DFT results

Calculations on threefold-coordinated oxygen vacancy adjacent to Ti and Sr in HfO2 at Δμ(O) = −3 eV with VASP (HSE06 single points, Freysoldt) yield an adiabatic detrapping energy of the first captured electron of 2.09 eV, a U value of the defect of 0.988 eV and an E_binding of 2.96 eV.